Simulation summary

crystal & space group & theory & remark & result \\
\hline
tetragonal Cu4Au5Ga intermetallic & P4/mmm & r²SCAN & - & nearest neighbours (Cu–Au) 2.66 Å; nearest neighbours (Au–Ga) 2.76 Å \\
triclinic C14H6Ag2N2O10U & P-1 & r2SCAN+rVV10 & - & electrons per atom (filled shells, Ag 4d) 9.9; band centre from the valence band top (filled shells, Ag 4d) -1.20 eV; electrons per atom (filled shells, U 6d) 1.8; band centre from the valence band top (filled shells, U 6d) -4.07 eV; electrons per atom (filled shells, U 5f) 2.6; band centre from the valence band top (filled shells, U 5f) -2.43 eV \\
orthorhombic zirconium iridium phosphide ZrIrP & Pnma & r²SCAN & - & plasma frequency 1.33 eV; rms Fermi velocity 2.79 ×10⁵ m/s; resistivity times mean free path 87.6 ×10⁻¹⁶ Ω m²; lowest plasma frequency 1.22 eV; highest plasma frequency 1.41 eV; resistivity times mean free path along best axis 78.3 ×10⁻¹⁶ Ω m² \\
FeCoRhZn & F-43m & r2SCAN + SOC & - & spin magnetisation 1.13 T \\
tetragonal AgAu7In2Sn2 intermetallic & I4/mmm & r²SCAN & - & mean Bader basin volume (Ag) 15.3 Å³; mean Bader basin volume (Au) 22.4 Å³; mean Bader basin volume (In) 25.3 Å³; mean Bader basin volume (Sn) 23.3 Å³ \\
orthorhombic Ba2RhPtBi4 intermetallic & Amm2 & r2SCAN+rVV10 & - & reflectance (450 nm) 42 %; reflectance (550 nm) 45 %; reflectance (633 nm) 49 %; reflectance (650 nm) 50 % \\
rhombohedral sodium lead manganese bromide Na2PbMnBr6 & R3 & r2SCAN+U+rVV10 & - & electron effective mass 2.20 electron masses \\
rhombohedral gadolinium copper oxide GdCuO2 & R-3m & r²SCAN & - & mean Bader charge (Gd) 2.15 e; mean Bader charge (Cu) 0.54 e; mean Bader charge (O) -1.34 e \\
orthorhombic Sm3SbO7 & Cmcm & r²SCAN & 4f levels left out & gap slope with pressure 31.1 meV/GPa; computed gap slope with log volume -5.11 eV; computed least direct gap slope with log volume -5.36 eV; hydrostatic bulk modulus 164 GPa \\
tetragonal lanthanum platinum gallium nitride LaPtGaN & P4/nmm & r²SCAN & - & states at Fermi level with spin-orbit coupling 0.29 per eV per atom \\
Ca2Au6Al3 & R-3c & r²SCAN & - & colour CIELAB (L*) 82; colour CIELAB (a*) 1; colour CIELAB (b*) 7; colour CIELAB (C*) 7 \\
orthorhombic rubidium sodium chromium hydride RbNa2CrH6 & Pnnm & r²SCAN & - & nearest neighbours (Cr–H) 1.70 Å; nearest neighbours (Na–H) 2.27 Å; nearest neighbours (Rb–H) 2.58 Å \\